Computed values

PBEsol predicts that ordered TiSi₀.₇₅Ge₀.₂₅ (P2/m) has an atomic volume of 15 Å3/atom.